Simulation summary

When V$_\text{Y}$[0] (next to 1 Ge and 6 Pd) in Y$_{4}$Pd$_{3}$Ge (space group Pmm2) (32 atoms per supercell) is calculated with MVS, the electronic density of states near the Fermi level (within about 0.4 eV) is 0.545 states/eV per atom.

When MnNi$_{4}$Ge(100) (space group C2/m) (slab thickness = 3.7 Å) is calculated with HSE06 hybrid DFT (remark: doubtful), the electronic density of states near the Fermi level (within about 0.2 eV) is 0.269 states/eV per atom.

We ran MS-PBEl on the (10-10) surface of PdZn5 (space group P-62m) (16.3 Å film) (remark: doubtful: it includes the strain energy of another functional's geometry) and found that its surface energy per unit area is 0.91 J m⁻².

We ran AM05 on TlIn$_{3}$Sc$_{4}$O$_{8}$ (space group Pm) (remark: doubtful: it includes the strain energy of another functional's geometry) and found that its excess enthalpy over a mechanical mixture of Ima2 TlScO$_{2}$ and Ima2 InScO$_{2}$ is 0.323 meV/atom.

We ran r2SCAN meta-GGA on the (10-10) surface of La4Au2Ag3 (space group P-3m1) (8.8 Å film) and found that its workfunction is 3.01 eV.

We ran HSE12s on TiAl$_{2}$ (space group P6$_{3}$/mmc) and found that its electronic density of states near the Fermi level (within about 0.4 eV) is 0.288 states/eV per atom.

When Zn$_{3}$Hg$_{5}$Se$_{4}$Te$_{4}$ (space group P1) is calculated with r2SCAN meta-GGA, the mass density is 7.089 g/cm³, the average nearest-neighbour interatomic distance is 2.579 Å, the unit-cell edge length a is 6.188 Å, the lattice parameter b is 6.234 Å, the unit-cell parameter c is 13.04 Å and the mean bond length at the Hg site for 4-fold coordination is 2.756 Å.

We ran r2SCAN meta-GGA on V$_\text{S}$[0] in La$_{3}$Se$_{2}$S (space group P-3m1) (24 atoms per supercell) and found that its average outward breathing displacement of the defect's nearest neighbours is 0.049 Å and its greatest distance moved by any host atom is 0.050 Å.

We ran HSE06 hybrid DFT on MoPt$_{5}$Cu$_{4}$(110) (space group P4/mmm) (slab thickness = 7.8 Å) (remark: doubtful: it includes the strain energy of another functional's geometry) and found that its surface energy per unit area is 2.02 J m⁻².

When La$_\text{Ba}$ in Ba$_{3}$Cr$_{2}$S$_{6}$ (space group R-3c) (sublattice concentration 1/12) is calculated with r2SCAN meta-GGA (remark: not the ground state), the cell spin magnetic moment is 25 μB and the largest single-site spin moment (m$_{max}$) is 3.558 μB.

When Zr$_\text{Ta}$ (16-fold site) in Ta (space group P6$_{3}$/mmc) (sublattice concentration 1/36) is calculated with BEEF-vdW (remark: doubtful: it includes the strain energy of another functional's geometry), the substitution energy is 0.03 eV.

We ran rev-vdW-DF2 on a nanosheet of ScCl (space group R-3m) (layer count 2) and found that its calculated electronic band gap is 0.00 eV.

When Cu5SnAs (space group P4/mmm) is calculated with r2SCAN meta-GGA, the electronic density of states near the Fermi level (within about 0.4 eV) is 0.261 states/eV per atom.

We ran SevenNet-0 (machine-learned potential) on V$_\text{Ga}$[0] (next to 3 As and 1 Sb) in Ga$_{2}$B$_{4}$As$_{3}$Sb$_{3}$ (space group P3m1) (36-atom host supercell, chemical potentials taken from the elemental phases) and found that its defect formation enthalpy ΔH$_{f}$ is 0.83 eV.

We ran TM on the (11-20) surface of AgAuPdSn (space group P3m1) (7.7 Å film) and found that its electronic density of states near the Fermi level (within about 0.2 eV) is 0.388 states/eV per atom.

When La$_{4}$Zn$_{4}$SiGe$_{3}$ (space group C2) is calculated with DFT (PBEsol), the mass density is 6.654 g/cm³, the average nearest-neighbour interatomic distance is 2.693 Å, the unit-cell edge length a is 6.026 Å, the lattice parameter b is 14.61 Å, the unit-cell parameter c is 6.026 Å and the cell angle beta (conventional cell) is 90.21 deg.